Calculated properties

Task: estimate the HSE06 (partly with r2SCAN force constants) + T-matrix and Boltzmann transport result for Si on As's site in cubic BAs (F-43m) (charge -1, no free-carrier scattering, 1e20 defects/cm³) (remark: the same calculation in r2SCAN missed its lab check on dopants that give free carriers).
Answer: ⟨τ_ph-def⁻¹⟩ at 1.5 THz 0.079 ns⁻¹, ⟨τ_ph-def⁻¹⟩ at 2 THz 0.24 ns⁻¹, ⟨τ_ph-def⁻¹⟩ at 3 THz 1.2 ns⁻¹, ⟨τ_ph-def⁻¹⟩ at 4 THz 4.7 ns⁻¹, ⟨τ_ph-def⁻¹⟩ at 6 THz 34 ns⁻¹ and ⟨τ_ph-def⁻¹⟩ at 8 THz 55 ns⁻¹